DFT results

With r2SCAN meta-GGA, we obtain for tetragonal Na2AgAl4Si2 (P4/nmm, #129) an atomic volume of 19.9 Å3/atom.

Calculations on monoclinic CsScIBr3 (P21/c, #14) with HSE06 hybrid DFT yield a calculated energy band gap of 4.20 eV.

With Boltzmann equation in r2SCAN+U, we obtain for clinopyroxene cobalt metagermanate a relative contribution of phonon coherences to the lattice thermal conductivity at room temperature (BTE, r2SCAN+U) of 4.84 % and a mean fractional phonon linewidth ⟨Γ/ω⟩ at room temperature from r²SCAN+U of 1.5 %.

With r2SCAN+rVV10, we obtain for rhombohedral ordered Rb0.75Li0.25F (R-3c, #167) a ΔHf of -2.96 eV/atom.

With optB86b-vdW, we obtain for orthorhombic Nd2SbTe5 (Amm2, #38) a ΔHf of -0.96 eV/atom.

Calculations on triclinic K6AlO3 (P-1, #2) with r2SCAN meta-GGA yield a shear elastic modulus of 4 GPa and an E of 10 GPa.

Calculations on monoclinic WSi2O6 (C2/c, #15) with Boltzmann equation in r2SCAN+U yield a proportion of κ_lat carried by intermode tunnelling at room temperature calculated with r2SCAN+U of 7 % and a mean fractional phonon linewidth ⟨Γ/ω⟩ at room temperature from r²SCAN+U of 1.8 %.

Calculations on orthorhombic K2CaPb(CO3)2F2 (Pmm2, #25) with rev-vdW-DF2 yield an atomic volume of 15.4 Å3/atom.